{"compound": "monoclinic hafnium oxide", "system": "complex of a fluorine substitutional on oxygen and a fluorine substitutional on oxygen, charge -2, on the O site with 3 Hf at 2.04 to 2.14 Å", "method": "r²SCAN", "Bader charge of Hf (one atom 3.8 Å from the defect's centre) [e]": 1.89, "Bader charge of O (one atom 3.9 Å from the defect's centre) [e]": -1.35, "Bader charge of O (one atom 4.0 Å from the defect's centre) [e]": -1.36, "Bader charge of O (one atom 4.1 Å from the defect's centre) [e]": -1.30, "Bader charge of O (one atom 4.6 Å from the defect's centre) [e]": -1.30, "Bader charge of Hf (one atom 5.1 Å from the defect's centre) [e]": 2.50}